DFT results

With harmonic transition-state theory on optB88-vdW//rev-vdW-DF2, we obtain for the reaction RuCp2* + O* → Ru(cyclo[CCHCHCHCH])(Cp)* + OH* on Ru(0001) (remark: the same calculation in rev-vdW-DF2 missed its lab check on barriers) a 200 °C forward rate constant per site at unit coverages, log10(k/s⁻¹) of 4.6, a 300 °C forward rate constant per site at unit coverages, log10(k/s⁻¹) of 5.9, a 400 °C forward rate constant per site at unit coverages, log10(k/s⁻¹) of 6.9 and a base-10 logarithm of the per-site reverse rate constant in s⁻¹ at 300 °C and unit coverages of -8.9.

Calculations on ring opening of adsorbed cyclo[C(CH2CH3)(O)CHCHCHCH] to CH3CH2C(O)CHCHCHCH* on Mo(110) with harmonic transition-state theory on RPBE//rev-vdW-DF2 yield a log10(kf/s⁻¹) at 200 °C of 4.8, a log10(kf/s⁻¹) at 300 °C of 6.2, a log10(kf/s⁻¹) at 400 °C of 7.2 and a log₁₀ of the backward rate constant kb (s⁻¹) at 300 °C of 2.7.

Calculations on surface decomposition of CH3CN* to CH2CN* + H* on the Si termination of CoSi2(111) with harmonic transition-state theory on optB88-vdW//rev-vdW-DF2 (remark: the same calculation in rev-vdW-DF2 missed its lab check on barriers) yield a log10(kf/s⁻¹) at 200 °C of -1.2, a log10(kf/s⁻¹) at 300 °C of 1.2, a log10(kf/s⁻¹) at 400 °C of 3.0, a base-10 logarithm of the per-site reverse rate constant in s⁻¹ at 300 °C and unit coverages of 5.8 and a log10 of the probability of reaction per surface impingement from the gas at 300 °C of -6.1.

Calculations on the reaction CHCH(CH)O* → CHCH(C)O* + H* on Ir(211) with harmonic transition-state theory on r²SCAN+rVV10//rev-vdW-DF2 (remark: the same calculation in rev-vdW-DF2 missed its lab check on barriers) yield a log10(kf/s⁻¹) at 200 °C of 6.3, a log10(kf/s⁻¹) at 300 °C of 7.6, a log10(kf/s⁻¹) at 400 °C of 8.4 and a base-10 logarithm of the per-site reverse rate constant in s⁻¹ at 300 °C and unit coverages of 5.0.